Calculations on a (001)-oriented surface of Al$_4$CdP$_4$Se [Cm, #8] with r2SCAN+rVV10 yield a surface energy σ of 1.03 J m-2.
With r²SCAN, we obtain for the (310) surface of Sr5Bi2O2 [Ima2] a surface energy σ of 0.65 J m-2.
With r²SCAN, we obtain for a (001)-oriented surface of Ga$_5$CuSe$_8$ [C2, #5] a surface energy σ of 0.44 J m-2.
Calculations on a (210)-oriented surface of FeCo$_2$Si [Fm$\bar{3}$m, #225] with r²SCAN yield a surface energy σ of 2.68 J m-2.
Calculations on a (111)-oriented surface of η-Al$_2$NiTi$_3$N (spin polarisation off) with r²SCAN yield a surface energy σ of 2.22 J m-2.
Calculations on a (114)-oriented surface of Pt$_4$Ba$_3$As$_4$ [Immm, #71] with r²SCAN yield a surface energy σ of 0.67 J m-2.
With r²SCAN, we obtain for a (0001)-oriented surface of MoGe$_2$ [P6$_2$22, #180] a surface energy σ of 1.38 J m-2.
Calculations on the (211) surface of Ga4SnBi2Te [I-42m] with r2SCAN+rVV10 yield a surface energy σ of 0.61 J m-2.
With r²SCAN, we obtain for the (021) surface of Cu3In [Pmmn] a surface energy σ of 1.05 J m-2.
With r2SCAN+rVV10, we obtain for a (132)-oriented surface of PbAgBr$_3$ [Cmcm, #63] a surface energy σ of 0.32 J m-2.
Calculations on the (201) surface of Ru5Si3 [Pbam] with r²SCAN yield a surface energy σ of 2.16 J m-2.
With r²SCAN, we obtain for LiNd2RuO6 (11-3) [P21/c] a surface energy σ of 1.23 J m-2.